| Compound | System | Method | Remark | Result |
|---|---|---|---|---|
| the reaction CH3CH2I* → CH3CHI* + H* on Rh(111) precovered with 1.9 acac per nm² | 1.57 nm² cell, acac: acetylacetonate | harmonic transition-state theory on rev-vdW-DF2 | this method missed its lab check on clean surfaces' barriers | log10 of the forward rate coefficient in s⁻¹ at 200 °C 5.5; log10 of the forward rate coefficient in s⁻¹ at 300 °C 6.7; log10 of the forward rate coefficient in s⁻¹ at 400 °C 7.5; log10 of the reverse rate constant in s⁻¹ at 300 °C, per site at unit coverages 6.9 |
| reaction MoCp(NO)* → Mo(Cp)* + NO* on Mo(111) | - | harmonic transition-state theory on RPBE//rev-vdW-DF2 | only an estimate, as no saddle converged | log10 of the forward rate coefficient in s⁻¹ at 200 °C 8.9; log10 of the forward rate coefficient in s⁻¹ at 300 °C 9.4; log10 of the forward rate coefficient in s⁻¹ at 400 °C 9.8 |
| the reaction IrF6* → IrF5* + F* on Ir(211) precovered with 5.5 H per nm² | 1.09 nm² cell | harmonic transition-state theory on r²SCAN+rVV10//rev-vdW-DF2 | the same calculation in rev-vdW-DF2 missed its lab check on clean surfaces' barriers; may be too fast, as any rise to the separated fragments isn't counted | log10 of the forward rate coefficient in s⁻¹ at 200 °C 11.0; log10 of the forward rate coefficient in s⁻¹ at 300 °C 11.2; log10 of the forward rate coefficient in s⁻¹ at 400 °C 11.4; log₁₀ of the reaction probability per gas-surface collision at 300 °C, without blocking by the layer 0.0 |
| reaction Ru(CH2CHCH2)2(cod)* + O* → Ru(CH2CHCH2)(CH2CCH2)(cod)* + OH* on Ru(0001) precovered with 7.5 O per nm² | 1.59 nm² cell, cod: 1,5-cyclooctadiene | harmonic transition-state theory on r²SCAN+rVV10//rev-vdW-DF2 | the same calculation in rev-vdW-DF2 missed its lab check on clean surfaces' barriers; may be too fast, as any rise to the separated fragments isn't counted | log10 of the forward rate constant in s⁻¹ at 200 °C, per site at unit coverages -3.8; log10 of the forward rate constant in s⁻¹ at 300 °C, per site at unit coverages -0.9; log10 of the forward rate constant in s⁻¹ at 400 °C, per site at unit coverages 1.1 |